Calculated properties

Ta(110) with adsorbed WCl5 and no other surface species or termination layer, adsorbed as the whole molecule, 0.81 per square nanometre by r2SCAN+rVV10 (remark: at best metastable, as a reacted form is lower in r2SCAN+rVV10) -> shortest bond from adsorbate W to surface Ta 2.62 Å, shortest bond from adsorbate Cl to surface Ta 2.60 Å, largest change in W-Cl bond length on adsorption 0.322 Å
the reaction AlH2(N(CH3)2)* → AlH2* + N(CH3)2* on Al-terminated NiAl(100) by RPBE//rev-vdW-DF2 (remark: this method puts whole depositions too far uphill) -> reaction energy (each species adsorbed separately) -0.10 eV
surface reaction CH3C(O)2CHC(O)O_ads → CH3C(O)2CC(O)O_ads + H_ads on single-crystal Rh(100) by rev-vdW-DF2 (remark: this method missed its lab check) -> activation barrier from the adsorbed reactant 0.92 eV
reaction Cu(hfac)(cod)(g) + 3 Al(CH3CH(CH2)CH3)3(g) → CuAl2(s) + Al(CH3CH(CH2)CH3)2(hfac)(g) + cod(g) + 7/2 CH3CH(CH3)CH3(g) + 7/2 CH3C(CH2)CH3(g), cod: 1,5-cyclooctadiene, hfac: hexafluoroacetylacetonate by optB88-vdW//rev-vdW-DF2 (remark: this method missed its lab check, putting depositions too far uphill) -> electronic reaction energy -2.10 eV, reaction free energy with each gas at 1 bar (200 °C) -5.81 eV, reaction free energy with each gas at 1 bar (300 °C) -6.55 eV, reaction free energy with each gas at 1 bar (400 °C) -7.27 eV
gas-phase protolysis Ir(acac)(cod) + CH3CH(CH3)OH → Ir(CH3CH(CH3)O)(cod) + Hacac, Hacac: acetylacetone (enol), acac: acetylacetonate, cod: 1,5-cyclooctadiene by r2SCAN-D4//ωB97X-D3(BJ) (remark: the same calculation in ωB97M-V missed its lab check on transition metals' reaction enthalpies) -> reaction enthalpy at 298 K 129.0 kJ/mol
non-polar orthorhombic (Pbcn) Hf0.5Zr0.5O2 with Sn on 6.25% of the cation sites, clamped to the polar phase's (001) plane at -2% biaxial strain, in its own lowest orientation, one quasi-random Hf15Zr15Sn2O64 cell by LDA (remark: not checked against measurements) -> shortest edge of the pseudocubic cell 4.896 Å, middle edge of the pseudocubic cell 5.097 Å, longest edge of the pseudocubic cell 5.625 Å
splitting of the Si–O linkage of Si(NH2)3-OSiH3 (a molecular model of silicon oxynitride) by the H2PO4⁻ anion in aqueous media, microsolvated by 3 extra waters, 1 mol/L etchant, associative route by ωB97M-V/C-PCM//B3LYP-D4 (remark: this method missed its lab check) -> Gibbs energy of the reactant complex relative to the separated reactants (25 °C) 18.6 kJ/mol, Gibbs energy of the first transition state relative to the separated reactants (Si-O forms and H transfer, 25 °C) 53.7 kJ/mol, Gibbs energy of the first intermediate relative to the separated reactants (adduct, 25 °C) -3.3 kJ/mol, Gibbs energy of the second transition state relative to the separated reactants (H transfer, 25 °C) 17.1 kJ/mol, Gibbs energy of the second intermediate relative to the separated reactants (adduct, 25 °C) -4.7 kJ/mol, Gibbs energy of the third intermediate relative to the separated reactants (adduct, 25 °C) 41.6 kJ/mol
H_i in a-In-Ti-O (In:Ti = 5:1), q = +1, H attached to an O that binds In at 2.10 Å, 2.22 Å and 2.65 Å, with the second-nearest O 1.47 Å from H by r2SCAN (remark: a learned potential made the glass; this method's wavenumbers just missed their lab check) -> harmonic O-H stretch wavenumber 2457 cm-1, O-H bond length 1.030 Å, Bader charge of H 0.62 e
amorphous Ga-Zn oxide (Ga:Zn = 2:1), Ga atom (bonded to 4 O; 3.98 Å from the defect) at an O vacancy holding one H (charge +1; as H on metal; the missing O was bonded to 2 Ga and 2 Zn; nearest metals Ga at 2.2 Å, Zn at 2.4 Å, Ga at 2.4 Å, Zn at 2.6 Å and Ga at 3.5 Å) by HSE06 on r2SCAN geometries (remark: such values missed their lab check; a learned potential made the glass; the sign means little, as η is near 1) -> quadrupole coupling C_Q of ⁷¹Ga 18.7 MHz
hydroxylated m-ZrO2(-111) at a bridging OH coverage of 4.5 nm⁻², surface Zr atom (bonded to 7 O, and to O of the adsorbate; 1.2 Å below the adsorbate-free surface's top heavy atom) beside intact adsorbed tricarbonyl(1,3-cyclohexadiene)ruthenium, coverage 0.75 × 10¹⁴ cm⁻² by r2SCAN ΔSCF on r2SCAN+rVV10 geometries (remark: its lab check passed, but had no case like this; less sure for a transition metal in a compound) -> core-level Zr 3d5/2 binding-energy shift (relative to the substrate's own line) 0.51 eV, initial-state part of the Zr 3d5/2 shift (relative to the substrate's own line) 0.50 eV, final-state (screening) part of the Zr 3d5/2 shift (relative to the substrate's own line) 0.01 eV
monoclinic HfO2 (space group P21/c), complex of a lanthanum dopant on a hafnium site and an interstitial lithium atom, minimum-energy configuration at every charge state by HSE06 (remark: not checked against measurements) -> transition level above valence band (+1/0) 0.63 eV, pressure coefficient of the transition level's height above the valence band (+1/0) -9 meV/GPa, pressure coefficient of the transition level's depth below the conduction band (+1/0) 9 meV/GPa
α-MoO3(010) following HCl adsorption on the bare surface to θ = 10.8 nm⁻², lateral cell area of 1.29 nm² by r2SCAN+rVV10 (remark: a rebuilt layer, which a real surface needn't reach; the slab may be too thin) -> mean Bader charge (added Cl bonded to 1 Mo) -0.44 e, mean Cl-Mo bond length (added Cl bonded to 1 Mo) 2.280 Å